Relaxed structures from a DFT study of Ag on Al's site in YAl3N4 (Cm)

They can include metastable forms and reference structures, such as a clean host or a free molecule. Learned potentials proposed many of the starting structures, and made any amorphous part.

A periodic cell (AgAl26N36Y9, charge -1, atomic moments summing to 0.8 μB), relaxed in r2SCAN with forces of up to 0.16 eV/Å left:
72
Lattice="0 -9.8123 0 9.1326 0 5.0285 -8.6343 -4.9061 5.0669" pbc="T T T"
Y 0.113 -9.815 0.1
N 0.065 -8.097 1.359
N 0.142 -4.908 1.396
N 0.065 -1.72 1.36
Al 1.785 -8.157 2.06
Al 1.855 -4.906 2.109
Al 1.785 -1.655 2.059
Al -1.369 -8.152 2.485
Al -1.343 -4.909 2.497
Al -1.368 -1.662 2.486
N -1.188 -9.813 3.432
N 4.747 -4.906 3.426
N 4.803 -7.95 3.549
N -1.245 -6.534 3.513
N -1.245 -3.282 3.513
N 4.805 -1.861 3.547
N 1.287 -8.17 3.939
N 1.288 -1.64 3.937
N -4.624 -9.813 3.97
N 7.296 -9.811 4.019
N -4.64 -6.525 3.975
N 1.303 -4.906 3.982
N -4.64 -3.291 3.977
Al -5.588 -4.907 4.435
Al -5.503 -11.452 4.481
Al 0.417 -9.812 4.455
Al -5.504 -8.174 4.479
Al 6.394 -8.159 4.486
Al 0.401 -6.544 4.493
Al 6.358 -4.906 4.451
Al 0.401 -3.27 4.492
Al 6.397 -1.651 4.485
Y -2.683 -9.812 5.025
Y 3.246 -8.178 5.004
Y 3.261 -4.91 5.038
Y 3.244 -1.639 5.003
Y -2.734 -13.113 5.143
Y -8.592 -11.415 5.061
Y -8.592 -8.213 5.061
Y -2.736 -6.51 5.144
N -6.228 -4.905 6.296
N -2.533 -11.424 6.388
N 3.388 -9.815 6.363
N -2.532 -8.2 6.388
N 3.379 -6.554 6.378
N 3.38 -3.264 6.378
N -5.817 -11.445 6.522
N 0.14 -9.812 6.498
N -5.816 -8.18 6.522
N 6.036 -8.172 6.544
N 0.162 -6.574 6.518
N -2.334 -4.905 6.478
N 6.039 -4.906 6.51
N 0.16 -3.237 6.516
N 6.036 -1.642 6.543
Al -0.827 -11.435 7.137
Al 5.074 -9.814 7.125
Al -0.827 -8.187 7.138
Al 5.072 -6.547 7.138
Al 5.072 -3.268 7.138
Al -0.687 -4.907 7.241
Al -4.016 -11.403 7.512
Al 1.916 -9.814 7.474
Al -4.016 -8.223 7.511
Al 1.9 -6.564 7.474
Ag -4.241 -4.908 7.455
Al 1.9 -3.252 7.474
N 1.948 -4.908 8.404
N 2.036 -11.441 8.472
N 2.035 -8.187 8.471
N -1.354 -11.417 9.007
N -1.354 -8.205 9.007

A periodic cell (AgAl26N36Y9, charge +2, atomic moments summing to 1.5 μB), relaxed in r2SCAN with forces of up to 0.60 eV/Å left:
72
Lattice="0 -9.8123 0 9.1326 0 5.0285 -8.6343 -4.9061 5.0669" pbc="T T T"
Y 0.03 -9.814 0.139
N 0.12 -8.122 1.389
N 0.134 -4.908 1.431
N 0.118 -1.695 1.389
Al 1.79 -8.041 2.139
Al 1.851 -4.907 2.13
Al 1.787 -1.774 2.139
Al -1.349 -8.143 2.527
Al -1.37 -4.908 2.511
Al -1.35 -1.671 2.528
N -1.179 -9.813 3.431
N 4.783 -4.907 3.394
N 4.849 -7.907 3.565
N -1.31 -6.521 3.581
N -1.312 -3.293 3.581
N 4.849 -1.904 3.566
N -4.632 -6.554 3.91
N -4.632 -3.254 3.913
N -4.581 -9.81 3.956
N 1.289 -8.153 3.971
N 1.295 -4.906 3.998
N 1.286 -1.659 3.97
Al -5.545 -4.906 4.233
Al -5.484 -11.424 4.444
Al -5.482 -8.197 4.444
Al 6.388 -4.905 4.442
Al 0.417 -9.812 4.465
Al 6.424 -8.042 4.548
Al 0.38 -6.53 4.503
Al 0.379 -3.285 4.503
Al 6.423 -1.768 4.55
Y -2.653 -9.808 5.027
Y 3.265 -8.178 5
Y 3.279 -4.908 5.017
Y 3.262 -1.641 4.999
Y -8.552 -11.404 5.08
Y -8.551 -8.224 5.079
Y -2.821 -6.395 5.219
Y -2.821 -3.424 5.22
N -4.66 -4.915 6.182
N -2.553 -11.514 6.339
N -2.553 -8.113 6.342
N -6.028 -4.905 6.335
N 3.408 -9.816 6.358
N 3.4 -6.552 6.364
N 3.399 -3.266 6.365
N -5.805 -11.441 6.523
N 0.111 -9.813 6.479
N -5.806 -8.184 6.523
N 6.093 -8.17 6.51
N 0.139 -6.564 6.509
N 6.05 -4.905 6.482
N 0.139 -3.247 6.509
N 6.09 -1.644 6.513
Al -0.832 -11.438 7.126
Al 5.107 -9.812 7.112
Al -0.832 -8.186 7.127
Al 5.114 -6.557 7.097
Al 5.112 -3.256 7.1
Al 1.937 -12.989 7.448
Al 1.939 -6.635 7.448
Al -0.189 -4.906 7.383
Al -4.021 -11.388 7.491
Al 1.912 -9.812 7.453
Al -4.022 -8.238 7.492
Ag -3.329 -4.905 7.758
N 1.799 -4.906 8.344
N 2.038 -11.42 8.464
N 2.04 -8.205 8.464
N -1.368 -4.906 8.946
N -1.303 -11.399 8.994
N -1.303 -8.221 8.995

A periodic cell (AgAl26N36Y9, charge +1, atomic moments summing to 0.7 μB), relaxed in r2SCAN with forces of up to 0.45 eV/Å left:
72
Lattice="0 -9.8123 0 9.1326 0 5.0285 -8.6343 -4.9061 5.0669" pbc="T T T"
Y 0.016 -9.816 0.101
N 0.132 -8.146 1.386
N 0.146 -4.909 1.421
N 0.129 -1.673 1.387
Al 1.813 -8.074 2.13
Al 1.866 -4.906 2.123
Al 1.811 -1.739 2.13
Al -1.339 -8.151 2.526
Al -1.362 -4.909 2.498
Al -1.339 -1.666 2.531
N 4.802 -4.906 3.363
N -1.201 -9.812 3.452
N 4.793 -7.901 3.63
N -1.289 -6.519 3.56
N -1.295 -3.302 3.565
N 4.787 -1.915 3.642
N -4.636 -6.571 3.892
N -4.644 -3.238 3.892
N -4.579 -9.81 3.977
N 1.269 -8.161 3.958
N 1.314 -4.907 3.993
N 1.261 -1.653 3.957
Al -5.522 -4.906 4.27
Al -5.486 -11.424 4.448
Al -5.484 -8.196 4.45
Al 6.391 -4.905 4.425
Al 0.4 -9.813 4.468
Al 6.379 -8.049 4.546
Al 0.392 -6.53 4.495
Al 0.389 -3.287 4.496
Al 6.376 -1.762 4.551
Y 3.216 -11.435 5.029
Y 3.228 -8.195 5.025
Y 3.312 -4.906 5
Y -8.561 -11.421 5.088
Y -2.665 -9.808 5.068
Y -8.56 -8.208 5.087
Y -2.818 -6.391 5.184
Y -2.828 -3.42 5.188
N -4.609 -4.908 6.118
N -2.545 -11.532 6.349
N -5.996 -4.913 6.344
N 3.413 -9.814 6.404
N -2.546 -8.087 6.352
N 3.392 -6.539 6.362
N 3.39 -3.278 6.365
N -5.804 -11.449 6.52
N 0.109 -9.812 6.487
N -5.805 -8.177 6.52
N 6.101 -8.174 6.523
N 0.157 -6.564 6.503
N 6.052 -4.906 6.473
N 0.159 -3.247 6.507
N 6.101 -1.64 6.529
Al -0.829 -11.452 7.128
Al 5.114 -9.813 7.128
Al -0.829 -8.17 7.13
Al 5.105 -6.562 7.088
Al 5.103 -3.249 7.09
Al -0.29 -4.906 7.327
Al -4.011 -11.421 7.517
Al 1.907 -9.811 7.475
Al -4.013 -8.199 7.519
Al 1.941 -6.609 7.461
Al 1.94 -3.204 7.465
Ag -3.223 -4.907 7.643
N 1.835 -4.908 8.37
N 2.028 -11.427 8.475
N 2.031 -8.196 8.474
N -1.378 -4.905 8.938
N -1.308 -11.413 8.996
N -1.309 -8.208 8.996

A periodic cell (AgAl26N36Y9, charge +4), relaxed in r2SCAN with forces of up to 0.31 eV/Å left:
72
Lattice="0 -9.8123 0 9.1326 0 5.0285 -8.6343 -4.9061 5.0669" pbc="T T T"
Y 0.052 -9.847 0.107
N -0.081 -8.083 1.278
N -0.032 -1.752 1.314
N 0.097 -4.921 1.435
Al 1.679 -8.135 2.007
Al 1.667 -1.742 2.035
Al 1.805 -4.905 2.138
Ag 3.943 -0.419 2.237
Al -1.398 -4.929 2.513
Al -1.411 -1.676 2.507
Al -1.397 -8.137 2.552
N -1.176 -9.81 3.399
N 5.354 -8.277 3.379
N 4.72 -5.015 3.412
N 4.774 -1.866 3.523
N -1.316 -6.545 3.602
N -1.359 -3.294 3.573
N -4.611 -9.81 3.927
N 1.348 -8.173 3.897
N 1.234 -1.657 3.888
N -4.619 -6.499 4.013
N 1.264 -4.905 3.996
N -4.608 -3.314 4
Al -5.463 -11.447 4.419
Al 0.423 -9.807 4.427
Al -5.631 -4.902 4.357
Al 0.355 -3.265 4.442
Al -5.499 -8.188 4.485
Al 0.404 -6.564 4.458
Al 6.329 -4.928 4.474
Al 6.243 -1.912 4.591
Y 3.431 -8.175 4.813
Al 6.64 -7.945 4.845
Y -8.502 -11.357 5.023
Y -2.665 -9.817 4.964
Y 3.164 -1.656 4.996
Y 3.22 -4.912 5.05
Y -2.716 -6.43 5.283
Y -2.746 -3.441 5.25
N -6.384 -4.869 6.147
N 3.366 -9.724 6.237
N -2.553 -11.494 6.323
N 3.395 -6.643 6.302
N -2.597 -8.173 6.357
N 3.424 -3.264 6.38
N 0.155 -3.204 6.444
N -5.844 -11.479 6.509
N 0.109 -9.801 6.47
N -5.862 -8.213 6.516
N 0.096 -6.59 6.458
N 6.017 -4.926 6.494
N 6.018 -1.633 6.502
N 6.023 -8.149 6.586
Al -0.819 -11.408 7.099
Al 5.028 -9.806 7.095
Al -0.866 -8.217 7.116
Al 5.056 -6.53 7.175
Al 5.098 -3.293 7.157
Al -4.076 -11.338 7.325
Al 0.007 -4.89 7.252
Al 1.95 -12.96 7.424
Al 1.92 -9.771 7.406
Al 1.935 -6.702 7.399
Al -4.089 -8.277 7.493
N -2.46 -14.02 7.88
N 1.731 -4.921 8.221
N 2.083 -11.398 8.404
N 2.039 -8.203 8.47
N -1.456 -14.481 8.706
N -1.321 -11.372 9.012
N -1.399 -8.238 8.985
Y 0.516 -8.264 10.068

A periodic cell (AgAl26N36Y9, charge +3, atomic moments summing to 0.7 μB), relaxed in r2SCAN with forces of up to 0.20 eV/Å left:
72
Lattice="0 -9.8123 0 9.1326 0 5.0285 -8.6343 -4.9061 5.0669" pbc="T T T"
Y 0.016 -9.845 0.116
N -0.037 -8.091 1.296
N -0.023 -1.754 1.319
N 0.11 -4.927 1.438
Al 1.702 -8.149 2.01
Al 1.687 -1.725 2.029
Al 1.827 -4.921 2.132
Ag 3.98 -0.404 2.252
Al -1.397 -8.139 2.52
Al -1.391 -4.927 2.512
Al -1.409 -1.675 2.507
N 5.223 -8.285 3.335
N -1.186 -9.805 3.4
N 4.735 -5.019 3.419
N 4.75 -1.9 3.541
N -1.316 -6.552 3.588
N -1.349 -3.299 3.575
N -4.615 -9.811 3.927
N 1.343 -8.177 3.904
N 1.239 -1.657 3.89
N -4.62 -6.51 3.997
N 1.274 -4.909 3.993
N -4.597 -3.319 4.015
Al -5.463 -11.454 4.447
Al 0.418 -9.808 4.427
Al -5.627 -4.904 4.371
Al 0.364 -3.267 4.442
Al -5.505 -8.19 4.481
Al 0.403 -6.564 4.459
Al 6.348 -4.905 4.471
Al 6.278 -1.808 4.532
Al 6.557 -7.967 4.722
Y 3.41 -8.191 4.83
Y -8.516 -11.363 5.037
Y -2.673 -9.801 4.969
Y 3.166 -1.669 5.012
Y 3.232 -4.9 5.053
Y -2.728 -6.408 5.27
Y -2.716 -3.436 5.296
N -6.378 -4.889 6.154
N -2.529 -11.469 6.314
N 3.363 -9.737 6.256
N 3.393 -6.627 6.303
N -2.596 -8.152 6.355
N 3.423 -3.269 6.404
N -5.816 -11.49 6.528
N 0.115 -9.791 6.472
N -5.857 -8.22 6.507
N 6.026 -8.152 6.534
N 0.09 -6.572 6.459
N 6.026 -4.919 6.498
N 0.158 -3.201 6.45
N 6.023 -1.624 6.499
Al -0.812 -11.401 7.107
Al 5.035 -9.808 7.091
Al -0.864 -8.201 7.116
Al 5.061 -6.532 7.154
Al 5.109 -3.281 7.16
Al -0.047 -4.877 7.289
Al 1.943 -12.97 7.439
Al -4.02 -11.408 7.387
Al 1.918 -9.774 7.422
Al 1.929 -6.681 7.399
Al -4.086 -8.286 7.496
N -2.493 -14.031 7.774
N 1.723 -4.921 8.249
N 2.079 -11.403 8.426
N 2.033 -8.192 8.466
N -1.511 -14.547 8.72
N -1.311 -11.364 9.003
N -1.387 -8.208 8.98
Y 0.52 -8.272 10.074

A periodic cell (AgAl26N36Y9, charge -2), relaxed in r2SCAN with forces of up to 0.13 eV/Å left:
72
Lattice="0 -9.8123 0 9.1326 0 5.0285 -8.6343 -4.9061 5.0669" pbc="T T T"
N 0.117 -8.205 1.28
N 0.177 -4.906 1.319
N 0.118 -1.608 1.28
Al 1.818 -8.204 2.038
Al 1.818 -1.608 2.037
Al 1.873 -4.906 2.076
Al -1.331 -8.181 2.435
Al -1.297 -4.906 2.443
Al -1.332 -1.63 2.434
Al 4.464 -9.812 2.495
N -1.224 -9.812 3.444
N -1.162 -6.535 3.404
N 4.711 -4.907 3.428
N -1.164 -3.274 3.402
N 4.642 -8.154 3.49
N 4.642 -1.658 3.491
N 1.286 -8.209 3.867
N 1.328 -4.905 3.935
N 1.285 -1.603 3.867
N -4.593 -13.07 3.997
N -4.617 -9.812 3.995
N -4.598 -6.554 3.994
N 7.015 -9.811 4.255
Al 0.4 -9.812 4.43
Al 0.44 -6.572 4.442
Al 0.438 -3.241 4.441
Al -5.492 -11.455 4.498
Al -5.494 -8.171 4.498
Al 6.259 -8.167 4.527
Al -5.471 -4.905 4.523
Al 6.33 -4.906 4.451
Al 6.259 -1.643 4.527
Y 3.13 -11.464 5.077
Y -2.695 -9.815 5.084
Y 3.132 -8.166 5.078
Y -2.643 -6.544 5.066
Y 3.239 -4.909 5.057
Y -2.635 -3.276 5.072
N -2.951 -4.911 6.279
N 0.329 -12.794 6.36
N -2.557 -11.45 6.435
N 3.369 -9.815 6.399
N -2.557 -8.18 6.433
N 0.336 -6.838 6.36
N 3.422 -6.535 6.394
N 3.422 -3.283 6.396
N -5.817 -11.456 6.52
N 0.12 -9.814 6.515
N -5.816 -8.169 6.52
N -5.889 -4.905 6.525
N 6.061 -4.906 6.51
N 6.014 -8.152 6.579
N 6.014 -1.659 6.577
Al -0.814 -11.447 7.118
Al 5.073 -9.812 7.149
Al -0.814 -8.18 7.117
Ag -0.837 -4.923 7.119
Al 5.093 -6.538 7.165
Al 5.093 -3.274 7.166
Al -4.052 -11.465 7.525
Al 1.887 -9.815 7.511
Al -4.05 -8.161 7.526
Al 1.909 -6.557 7.469
Al 1.905 -3.259 7.468
N 2.037 -11.446 8.502
N 2.036 -8.184 8.502
N 2.073 -4.908 8.455
N -1.432 -11.455 9.017
N -1.433 -8.168 9.016
Y 0.438 -4.908 9.962
Y 0.506 -11.452 10.077
Y 0.504 -8.173 10.075

A periodic cell (AgAl26N36Y9, atomic moments summing to 1.6 μB), relaxed in r2SCAN with forces of up to 0.16 eV/Å left:
72
Lattice="0 -9.8123 0 9.1326 0 5.0285 -8.6343 -4.9061 5.0669" pbc="T T T"
N 0.131 -8.199 1.305
N 0.163 -4.907 1.335
N 0.13 -1.619 1.304
Al 1.841 -8.19 2.047
Al 1.84 -1.624 2.046
Al 1.869 -4.907 2.072
Al -1.334 -8.179 2.444
Al -1.321 -4.908 2.436
Al -1.334 -1.635 2.445
Al 4.473 -9.811 2.538
N -1.226 -9.813 3.434
N -1.2 -6.54 3.428
N 4.724 -4.906 3.404
N -1.204 -3.278 3.43
N 4.64 -8.144 3.472
N 4.637 -1.666 3.474
N 1.288 -8.203 3.883
N 1.32 -4.908 3.934
N 1.282 -1.612 3.882
N -4.616 -9.813 3.981
N -4.604 -6.533 3.994
N -4.606 -3.28 3.994
N 6.998 -9.811 4.174
Al 0.398 -9.813 4.421
Al 0.438 -6.566 4.407
Al 6.332 -4.907 4.442
Al 0.436 -3.252 4.405
Al -5.495 -11.449 4.494
Al -5.495 -8.175 4.496
Al 6.243 -8.132 4.52
Al -5.518 -4.908 4.497
Al 6.242 -1.679 4.52
Y 3.248 -4.91 5.038
Y 3.14 -11.467 5.078
Y -2.697 -9.811 5.064
Y 3.147 -8.165 5.078
Y -2.67 -6.52 5.07
Y -2.674 -3.288 5.072
N 0.303 -12.847 6.37
N -2.557 -11.468 6.404
N 3.37 -9.816 6.392
N -2.558 -8.154 6.403
N 0.302 -6.779 6.368
N 3.416 -6.526 6.398
N 3.416 -3.293 6.398
N -5.817 -11.453 6.51
N 0.125 -9.813 6.503
N -5.817 -8.174 6.51
N 6.024 -8.16 6.545
N -5.838 -4.907 6.515
N -2.744 -4.907 6.47
N 6.06 -4.907 6.496
N 6.026 -1.654 6.545
Al -0.837 -11.428 7.127
Al 5.072 -9.814 7.138
Al -0.838 -8.196 7.125
Al 5.097 -6.532 7.15
Ag -0.77 -4.913 7.182
Al 5.097 -3.282 7.15
Al -4.061 -11.453 7.506
Al 1.899 -9.813 7.512
Al -4.061 -8.17 7.506
Al 1.931 -6.562 7.486
Al 1.932 -3.253 7.488
N 2.031 -11.446 8.494
N 2.032 -8.181 8.493
N 1.997 -4.908 8.465
N -1.425 -11.459 9.005
N -1.427 -8.164 9.003
Y 0.432 -4.908 10.037
Y 0.511 -11.449 10.086
Y 0.51 -8.18 10.083

A periodic cell (AgAl26N36Y9, charge +2), relaxed in r2SCAN with forces of up to 0.68 eV/Å left:
72
Lattice="0 -9.8123 0 9.1326 0 5.0285 -8.6343 -4.9061 5.0669" pbc="T T T"
Y 0.005 -9.761 0.025
N 0.11 -8.101 1.333
N 0.118 -4.912 1.316
N 0.128 -1.622 1.321
Al 1.8 -8.126 2.079
Al 1.815 -4.904 2.067
Al 1.809 -1.68 2.073
Al -1.38 -8.171 2.444
Al -1.368 -4.949 2.418
Al -1.395 -1.607 2.385
Al 4.297 -9.765 2.617
N -1.394 -3.258 3.321
N -1.217 -9.822 3.392
N 4.67 -8.148 3.398
N 4.652 -4.862 3.443
N 4.688 -1.579 3.383
N -1.282 -6.572 3.494
N 1.308 -8.233 3.907
N 1.213 -4.92 3.912
N -4.8 -3.304 3.947
N 1.248 -1.687 3.915
N -4.624 -9.811 3.97
N -4.456 -6.558 4.108
Al 0.282 -3.292 4.222
N 7.057 -9.799 4.269
Al 0.388 -9.854 4.417
Al 0.405 -6.612 4.407
Al -5.475 -8.177 4.525
Al 6.253 -8.153 4.529
Al 6.271 -4.91 4.462
Al 6.261 -1.655 4.537
Al -5.529 -11.341 4.599
Al -5.489 -5.061 4.593
Y -2.847 -13.003 5.003
Y -2.694 -9.635 4.981
Y 3.18 -8.165 5.101
Y 3.125 -4.953 5.066
Y 3.152 -1.706 5.052
Y -2.502 -6.249 5.297
N -1.191 -4.333 6.042
N -0.472 -3.217 6.067
N -2.728 -11.346 6.286
N 3.327 -9.863 6.357
N -2.534 -8.039 6.405
N 0.35 -6.909 6.353
N 3.45 -6.546 6.445
N 3.477 -3.325 6.361
N -5.849 -11.429 6.546
N 0.07 -9.927 6.515
N -5.827 -8.18 6.526
N 5.988 -8.176 6.535
N 6.06 -4.956 6.478
N -5.854 -4.907 6.537
N 5.982 -1.649 6.503
Al -1.058 -11.394 7.101
Al 5.031 -9.827 7.119
Al -0.825 -8.288 7.124
Al 5.196 -3.319 7.058
Al 5.132 -6.551 7.206
Al -4.123 -11.381 7.503
Al 1.882 -9.868 7.509
Al -4.065 -8.155 7.486
Al 1.965 -6.639 7.511
Ag -0.647 -5.554 7.604
Al 2.641 -3.325 7.947
N 2.051 -11.474 8.533
N 2.056 -8.238 8.512
N 2.079 -5.013 8.543
N -1.525 -11.461 8.951
N -1.458 -8.194 9.012
Y 0.43 -11.426 10.021
Y 0.492 -8.166 10.074

A periodic cell (AgAl26N36Y9, charge +2, atomic moments summing to 1.5 μB), relaxed in r2SCAN with forces of up to 0.55 eV/Å left:
72
Lattice="0 -9.8123 0 9.1326 0 5.0285 -8.6343 -4.9061 5.0669" pbc="T T T"
N 0.113 -8.263 1.216
N 0.109 -1.555 1.215
N 0.122 -4.906 1.38
Al 1.827 -8.194 1.99
Al 1.823 -1.619 1.989
Al 1.846 -4.906 2.074
Al -1.329 -8.191 2.426
Al -1.329 -1.624 2.427
Al -1.364 -4.909 2.467
Al 4.325 -9.819 2.711
N -1.248 -9.813 3.4
N 4.715 -4.909 3.392
N 4.559 -8.111 3.476
N -1.289 -6.567 3.487
N -1.293 -3.253 3.488
N 4.549 -1.712 3.485
N 6.727 -9.814 3.744
N 1.25 -8.211 3.799
N 1.244 -1.597 3.795
N -4.58 -9.812 3.946
N 1.306 -4.904 3.941
N -4.508 -6.526 4.057
N -4.513 -3.285 4.055
Al 0.373 -9.81 4.369
Al 0.416 -6.602 4.364
Al 6.329 -4.907 4.437
Al 0.412 -3.21 4.361
Al -5.454 -11.442 4.498
Al -5.454 -8.181 4.499
Al 6.142 -7.993 4.518
Al -5.494 -4.908 4.498
Al 6.137 -1.821 4.523
Y -2.681 -9.812 5.04
Y 3.023 -11.505 5.119
Y -8.605 -11.433 5.054
Y -8.607 -8.191 5.05
Y 3.037 -8.122 5.115
Y 3.252 -4.909 5.07
Y -2.623 -6.38 5.256
Y -2.631 -3.425 5.253
N 0.369 -12.713 6.339
N 0.36 -6.905 6.341
N -2.571 -11.516 6.385
N 3.365 -9.814 6.354
N -2.575 -8.106 6.387
N -5.84 -11.443 6.485
N 0.113 -9.809 6.492
N -5.841 -8.183 6.485
N 6.051 -8.177 6.464
N 3.454 -6.517 6.451
N -5.739 -4.908 6.511
N 6.071 -4.908 6.484
N 3.456 -3.299 6.45
N 6.052 -1.638 6.469
Ag -0.195 -4.899 6.595
Al -0.81 -11.396 7.099
Al 5.071 -9.814 7.096
Al -0.813 -8.224 7.102
Al 5.143 -6.527 7.185
Al 5.145 -3.287 7.185
Al -4.122 -11.428 7.479
Al 1.919 -9.812 7.524
Al -4.125 -8.2 7.479
Al 1.97 -6.592 7.532
N -2.229 -4.922 7.503
Al 1.977 -3.222 7.536
N 2.069 -11.43 8.514
N 2.07 -8.195 8.512
N 1.986 -4.908 8.526
N -1.423 -11.458 8.973
N -1.428 -8.166 8.975
Y 0.232 -4.909 9.89

A periodic cell (AgAl26N36Y9, charge +4), relaxed in r2SCAN with forces of up to 0.47 eV/Å left:
72
Lattice="0 -9.8123 0 9.1326 0 5.0285 -8.6343 -4.9061 5.0669" pbc="T T T"
Y 0.008 -9.801 0.055
N 0.108 -8.116 1.341
N 0.102 -4.915 1.358
N 0.111 -1.676 1.365
Al 1.835 -4.93 2.042
Al 1.827 -1.694 2.041
Al 1.801 -8.124 2.067
Al -1.392 -8.181 2.437
Al -1.412 -4.983 2.424
Al -1.437 -1.615 2.397
Al 4.207 -9.818 2.655
N 4.714 -8.191 3.319
N -1.221 -9.827 3.389
N 4.658 -4.893 3.441
N -1.447 -3.289 3.389
N 4.663 -1.611 3.396
N -1.302 -6.591 3.526
N 1.336 -8.229 3.903
N 7.117 -6.534 3.921
N 1.215 -4.922 3.892
Al 0.334 -3.289 3.911
N 1.245 -1.679 3.897
N -4.627 -9.812 3.962
N -4.79 -3.307 3.954
N -4.461 -6.571 4.101
N 7.06 -9.815 4.262
Al 0.392 -9.833 4.391
Al 0.409 -6.63 4.401
Al -5.488 -8.184 4.52
Al 6.269 -8.158 4.518
Al 6.256 -4.895 4.496
Al 6.243 -1.668 4.547
Al -5.534 -11.336 4.584
Al -5.508 -5.076 4.575
Y -2.701 -9.663 4.967
Y -2.893 -13.054 5.056
Y 3.23 -8.166 5.081
Y 3.122 -4.956 5.066
Y 3.132 -1.716 5.075
Y -2.564 -6.308 5.283
N -0.854 -4.15 6.099
N -0.328 -12.919 6.183
N -2.657 -11.384 6.298
N 3.324 -9.851 6.346
N -2.55 -8.057 6.398
N 0.327 -6.856 6.353
N 3.431 -6.553 6.439
N 3.462 -3.34 6.372
N -5.827 -11.44 6.528
N 0.086 -9.854 6.516
N -5.826 -8.198 6.519
N 5.979 -8.179 6.512
N 6.042 -4.959 6.487
N -5.862 -4.925 6.512
N 5.971 -1.659 6.504
Al 5.023 -9.83 7.112
Al -0.819 -8.236 7.117
Al 5.179 -3.325 7.061
Al -1.081 -11.142 7.208
Al 5.112 -6.564 7.191
Al -4.114 -11.395 7.493
Al 1.9 -9.844 7.518
Al -4.083 -8.185 7.494
Al 1.952 -6.637 7.509
Ag -0.717 -5.52 7.593
Al 2.628 -3.327 7.957
N 2.047 -11.465 8.526
N 2.046 -8.227 8.521
N 2.057 -5.013 8.547
N -1.473 -8.181 8.995
Y 0.453 -11.432 10.042
Y 0.477 -8.19 10.072

A periodic cell (AgAl26N36Y9, charge -1, atomic moments summing to 0.8 μB), relaxed in r2SCAN with forces of up to 0.14 eV/Å left:
72
Lattice="0 -9.8123 0 9.1326 0 5.0285 -8.6343 -4.9061 5.0669" pbc="T T T"
N 0.129 -8.203 1.291
N 0.169 -4.91 1.328
N 0.129 -1.618 1.291
Al 1.838 -8.197 2.041
Al 1.838 -1.619 2.039
Al 1.87 -4.908 2.074
Al -1.328 -8.179 2.443
Al -1.309 -4.909 2.442
Al -1.329 -1.638 2.442
Al 4.48 -9.81 2.535
N -1.222 -9.816 3.434
N -1.184 -6.541 3.421
N 4.717 -4.906 3.42
N -1.184 -3.279 3.419
N 4.634 -8.141 3.488
N 4.635 -1.668 3.487
N 1.285 -8.21 3.865
N 1.319 -4.908 3.932
N 1.285 -1.606 3.863
N -4.614 -9.813 3.985
N -4.596 -6.537 4
N -4.596 -3.279 4
N 6.985 -9.813 4.204
Al 0.4 -9.815 4.425
Al 0.437 -6.576 4.433
Al 6.335 -4.907 4.443
Al 0.436 -3.242 4.43
Al -5.494 -11.454 4.493
Al -5.495 -8.173 4.495
Al 6.245 -8.136 4.522
Al -5.512 -4.909 4.492
Al 6.245 -1.677 4.521
Y 3.122 -11.467 5.081
Y -2.691 -9.807 5.071
Y 3.124 -8.165 5.084
Y -2.652 -6.526 5.081
Y 3.235 -4.911 5.051
Y -2.649 -3.272 5.079
N 0.305 -12.812 6.353
N -2.558 -11.451 6.417
N 3.37 -9.817 6.395
N -2.557 -8.161 6.417
N 0.311 -6.815 6.356
N 3.417 -6.53 6.403
N -2.788 -4.897 6.426
N 3.416 -3.29 6.402
N -5.815 -11.455 6.511
N 0.121 -9.812 6.508
N -5.813 -8.173 6.512
N -5.844 -4.907 6.507
N 6.059 -4.908 6.502
N 6.023 -8.158 6.557
N 6.024 -1.658 6.556
Al -0.816 -11.438 7.108
Al 5.072 -9.814 7.141
Al -0.815 -8.184 7.108
Al 5.095 -6.535 7.158
Ag -0.783 -4.905 7.204
Al 5.094 -3.281 7.158
Al -4.056 -11.454 7.515
Al 1.888 -9.814 7.508
Al -4.055 -8.169 7.516
Al 1.899 -6.567 7.464
Al 1.898 -3.248 7.464
N 2.035 -11.446 8.496
N 2.035 -8.182 8.496
N 2.004 -4.907 8.453
N -1.426 -11.457 9.003
N -1.427 -8.169 9.004
Y 0.427 -4.91 10.011
Y 0.51 -11.447 10.074
Y 0.509 -8.185 10.073
